Simulation summary

TaNb3Pt2Si4 in Cm, at the lattice parameters of TaNb3Ni2Si4 by r2SCAN → mean nearest-neighbour distance 2.392 angstrom, average distance from the Pt site to its 4 nearest neighbors 2.298 angstrom
Y3Si7 in Cmmm by PBEsol → formation energy per atom -0.5 eV/atom
RbTe in Pbam by LDA → me* 0.70 m_0
TaNbAs2 in Imm2, biaxially strained by +2.4% in the (001) plane by PET-OMat-S (machine-learned potential) → strain energy per atom 19.06 meV atom⁻¹, average in-plane normal stress (+ tensile, − compressive) 7.056 GPa
Rh4Co5Ni in P-6m2, uniaxially strained by +3% along [11-20] by PET-OMat-S (machine-learned potential) → mean atomic volume 13 Å³/atom
Sn2PtS6 in C2/m, biaxially strained by -0.5% in the (001) plane by rev-vdW-DF2 → strain energy per atom 0.377 meV atom⁻¹, average in-plane normal stress (+ tensile, − compressive) -0.431 GPa
Ti2InN MAX phase, biaxially strained by -1.5% in the (0001) plane by PBEsol → mean atomic volume 14 Å³/atom
Ir2CoPt in P4mm, udud magnetic order by WC → electronic DOS in a window of about ±0.4 eV centered on the Fermi energy 1.383 states/eV per atom, largest single-site spin moment (m_max) 0.791 μB